Simulation summary

tetragonal ZrRuOsSi (No. 129), temperature: 300, bands: hse06, carriers: holes, doping: 19 | AMSET without the carriers' screening of phonons (r2SCAN's bands fitted to HSE06's, with spin-orbit coupling) | Seebeck coefficient with 10¹⁹ holes per cm³ at 300 K by AMSET: 131 μV/K
trigonal BiCuTe2 (No. 156), temperature: 300, bands: hse06, carriers: holes, doping: 19 | AMSET without the carriers' screening of phonons (r2SCAN's bands fitted to HSE06's, with spin-orbit coupling) | Seebeck coefficient with 10¹⁹ holes per cm³ at 300 K by AMSET: 279 μV/K | peak power factor with holes at 300 K by AMSET: 35.6 μW/(cm K²) | peak power factor with holes at 300 K by AMSET along the best axis: 47.5 μW/(cm K²) | ratio of the best axis's peak power factor with holes at 300 K by AMSET to the worst axis's at that doping: 4.0 | peak figure of merit with holes at 300 K for an assumed lattice: 0.62
CdAsP (Pna21), temperature: 300, bands: hse06, carriers: holes, doping: 19 | AMSET without the carriers' screening of phonons (r2SCAN's bands fitted to HSE06's, with spin-orbit coupling) | Seebeck coefficient with 10¹⁹ holes per cm³ at 300 K by AMSET: 334 μV/K | peak power factor with holes at 300 K by AMSET: 25.7 μW/(cm K²) | peak power factor with holes at 300 K by AMSET along the best axis: 28.9 μW/(cm K²) | ratio of the best axis's peak power factor with holes at 300 K by AMSET to the worst axis's at that doping: 1.4 | peak figure of merit with holes at 300 K for an assumed lattice: 0.57
cubic TaCoSi (No. 216), temperature: 300, bands: hse06, carriers: holes, doping: 19 | AMSET without the carriers' screening of phonons (r2SCAN's bands fitted to HSE06's, with spin-orbit coupling) | Seebeck coefficient with 10¹⁹ holes per cm³ at 300 K by AMSET: 317 μV/K | peak power factor with holes at 300 K by AMSET: 42.0 μW/(cm K²) | peak power factor with holes at 300 K by AMSET along the best axis: 42.0 μW/(cm K²) | ratio of the best axis's peak power factor with holes at 300 K by AMSET to the worst axis's at that doping: 1.0 | peak figure of merit with holes at 300 K for an assumed lattice: 0.64
MgCd3Sb8 (C222), temperature: 300, bands: hse06, carriers: holes, doping: 19 | AMSET without the carriers' screening of phonons (r2SCAN's bands fitted to HSE06's, with spin-orbit coupling) | Seebeck coefficient with 10¹⁹ holes per cm³ at 300 K by AMSET: 255 μV/K | peak power factor with holes at 300 K by AMSET: 28.9 μW/(cm K²) | peak power factor with holes at 300 K by AMSET along the best axis: 37.3 μW/(cm K²) | ratio of the best axis's peak power factor with holes at 300 K by AMSET to the worst axis's at that doping: 2.2 | peak figure of merit with holes at 300 K for an assumed lattice: 0.40